{"compound": "AlN (000-1) surface, H-covered", "system": "neutral Sc atom on Al's site, H on three top atoms in four, 1.00 nm² cell", "method": "HSE06-D3(BJ)//r²SCAN+rVV10", "remark": "r2SCAN+rVV10 missed its lab check", "segregation energy from the sixth atomic layer to the second atomic layer (negative if favourable) [eV]": 0.08, "segregation energy from the sixth atomic layer to the fourth atomic layer (negative if favourable) [eV]": -0.20}
{"compound": "clean AlN(0001)-2×2 with Al adatoms", "system": "neutral Sb atom on N's site, 1.00 nm² cell", "method": "HSE06-D3(BJ)//r²SCAN+rVV10", "remark": "r2SCAN+rVV10 missed its lab check; includes a rearrangement of the surface", "segregation energy from the sixth atomic layer to the second atomic layer (negative if favourable) [eV]": -7.62, "segregation energy from the sixth atomic layer to the fourth atomic layer (negative if favourable) [eV]": -1.09}